Fᵢ in α-tellurium dioxide was studied in r2SCAN, where its Bader charge on F for defect charge state q = +1 equals -0.70 e and its Bader charge on F for defect charge state q = -1 equals -0.78 e.

Within HSE06 on r2SCAN geometries, an In atom (neighbours O at 2.04, 2.06, 2.13, 2.18 and 2.31 Å; nearest metal Ga at 2.92 Å; 4.5 Å from the defect) at an O vacancy (charge +1; the missing O was bonded to 1 In and 3 Zn; nearest metals In at 2.1 Å, Zn at 2.1 Å, Zn at 2.4 Å, Zn at 3.0 Å and Zn at 3.1 Å) in InGaZnO₄ (amorphous, low density, 4.75 g/cm³) (remark: a learned potential made the glass; it may ionize in a larger cell; this form is never the stable one in HSE06) is found to have a s-projected atomic spin population (PAW sphere) of 0.009 electrons, a l = 1 projected spin population in the atom's PAW augmentation sphere of 0.003 electrons and an on-site d spin population (PAW sphere) of 0.000 electrons.

Within B2GP-PLYP-D3(BJ)//ωB97X-D3(BJ), gaseous Nb(OEt)3 (name: triethoxoniobium) is found to have a singlet–triplet electronic energy gap (ET − ES) of 0.36 eV.

the gas-phase reaction Si(NHiPr)(OMe)3 → Si(NH2)(OMe)3 + propene was studied in ωB97M-V//PBE0-D3(BJ) (remark: not checked against measurements), where its enthalpy of activation, ΔH‡, at T = 298 K for one step equals 298.1 kJ/mol, its Δ‡G (one step, 298 K, 1 bar) equals 301 kJ/mol, its Δ‡G (one step, 500 K, 1 bar) equals 302 kJ/mol and its Δ‡G (one step, 700 K, 1 bar) equals 303 kJ/mol.

CHC(O)CHCO* → CC(O)CHCO* + H* on Ru(10-11) was studied in harmonic transition-state theory on r2SCAN+rVV10//rev-vdW-DF2 (remark: the same calculation in rev-vdW-DF2 missed its lab check on barriers), where its lg(k_fwd/s⁻¹) at 200 °C equals 9.4, its lg(k_fwd/s⁻¹) at 300 °C equals 10.1, its lg(k_fwd/s⁻¹) at 400 °C equals 10.7 and its log10 kb (s⁻¹ per site, unit coverages) at 300 °C equals 4.7.

The reaction Si-O + H2 → Si-H + H-O of one molecule with one Si-O bond in amorphous SiOC (9 at.% C, no H, modeled as Si₄₂C₁₀O₆₄) (at one 1.61 Å bond picked as typical, with the attacked Si bonded to 4 O, and the leaving O to 2 Si at an angle of 129° to the bond, with the molecule beside it, before it reacts) was studied in r2SCAN+rVV10 (remark: the glass is a bond-switching model), where its net Bader charge of the silicon atom under attack equals 3.27 e, its net Bader charge on the departing O equals -1.63 e, its net Bader charge on the reacting molecule's attacking H equals 0.00 e and its net atomic charge of the transferred H from Bader analysis equals 0.00 e.

a pair of neutral He and Si atoms in vacuum (lowest electronic state found, spin-unrestricted) was studied in scalar-relativistic r2SCAN, where its net number of unpaired electrons at 0.25 Å equals 2, its net number of unpaired electrons at 0.3 Å equals 2, its net number of unpaired electrons at 0.35 Å equals 2, its net number of unpaired electrons at 0.4 Å equals 2, its net number of unpaired electrons at 0.45 Å equals 2 and its net number of unpaired electrons at 0.5 Å equals 2.

The etch reaction CaF2(s) + 2 NH3(g) → CaF2(NH3)2(g) of bulk solid CaF₂ (Fm-3m) was studied in r2SCAN+rVV10, where its overall energy of reaction per atom etched equals 2.75 eV.

wurtzite AlN with La on 33.3% of the cation sites ((0001) film at 0% biaxial strain, one quasi-random Al32La16N48 cell, single domain) was studied in r2SCAN (remark: not checked against measurements), where its 33 component of the piezoelectric stress tensor e equals 1.08 C/m2, its 31 component of the piezoelectric stress tensor e equals -0.79 C/m2, its 15 component of the piezoelectric stress tensor e equals -0.77 C/m2 and its effective thin-film piezoelectric coefficient e31,f equals -1.25 C/m2.

Within r2SCAN ΔSCF, the (As_Si + S_Si) complex in Si (silicon) (charge +1, atom: Si with 1 S at 2.27 Å and 3 Si at 2.33 to 2.37 Å, 2.3 Å from the defect) (remark: such values missed their lab check; one k-point can split like atoms by about 0.3 eV; the frozen core may make Si's shifts 10 to 20% too large) is found to have a binding-energy shift of the Si 2p photoemission peak from its position in the defect-free material of 1.18 eV, an initial-state contribution to the Si 2p core-level shift relative to the perfect crystal of 1.16 eV and a final-state contribution to the Si 2p core-level shift relative to the perfect crystal of 0.02 eV.

an isolated pair of neutral C and Hg atoms (lowest electronic state found, relative to the separate atoms) was studied in scalar-relativistic r2SCAN (remark: not checked against measurements), where its interatomic potential at 1.1 Å equals 33.69 eV, its interatomic potential at 1.2 Å equals 20.68 eV, its interatomic potential at 1.3 Å equals 12.40 eV, its interatomic potential at 1.4 Å equals 7.113 eV, its interatomic potential at 1.5 Å equals 3.769 eV and its interatomic potential at 1.6 Å equals 1.686 eV.

H interstitial in amorphous In-Ga-Zn-O (In:Ga:Zn = 2:3:1) was studied in r2SCAN (remark: a learned potential made the glass; not checked against measurements; some of its traps are shallow in r2SCAN, and may ionise in a larger cell), where its standard deviation across sites of the energy of a hydroxyl next to two trapped electrons relative to the hydride in charge state -1 equals 0.35 eV.

Within LAK on r2SCAN geometries, bulk GaAs (F-43m) in which 3.12% of the gallium sites are occupied by magnesium (impurity density 6.9×10²⁰ cm⁻³) (periodic array of neutral dopants, at the undoped r2SCAN lattice, no spin-orbit coupling) (remark: the same calculation in HSE06 missed its lab check) is found to have an energy upshift ΔE of the fundamental absorption edge of 0.403 eV, an optical effective mass of the valence-band holes of 0.444 m₀ and a bare free-carrier plasmon energy of 1.46 eV.

A Cl atom (in C10H9ClHf; bonded to Hf, and to 3 Mo of the surface) of reacted HfCp2Cl2 (split into C10H9ClHf (on Mo), H (on Mo) and Cl (on Mo)) on clean Mo(110) surface (coverage 0.89 per nm²) was studied in PBEsol ΔSCF on r2SCAN+rVV10 geometries (remark: its lab check passed, but had no case like this; other products may be lower), where its Fermi-referenced Cl 2p3/2 XPS binding energy calibrated to a single measured peak equals 199.80 eV.

gaseous VO(OiPr)2 (name: diisopropoxooxovanadium) was studied in binary-encounter-Bethe (BEB) theory on Hartree-Fock orbitals with an ωB97M-V threshold (remark: not checked against measurements; Hartree-Fock's electronic state may differ from DFT's), where its maximum total electron-impact ionization cross section equals 22.3 Å² and its electron energy at the peak of the ionisation cross section equals 85 eV.

Within RPBE//r2SCAN+rVV10, the reaction OH(surface) + HCl(g) → Cl(surface) + H2O(g) on rearranged OH-bearing amorphous Al₂O₃ slab with 3.6 Cl atoms per nm² in place of OH (1.11 nm² cell) (remark: not checked against measurements; a rebuilt layer, which a real surface needn't reach; one patch of a glass that a learned potential made) is found to have a mean reaction energy between zero coverage and this coverage of -0.12 eV and an average ΔE of reaction over the coverage range from 1.8 per nm² to the present coverage of -0.19 eV.